First-principles data

SevenNet-0 (machine-learned potential) predicts that Si2P2O (space group No. 36) has a V/N of 19.1 Å³/atom.
PBE+D3(BJ) predicts that the CdSnSbBi (11-20) surface (space group No. 160) (9.4 Å thick film) (remark: doubtful) has a WF of 4.19 eV.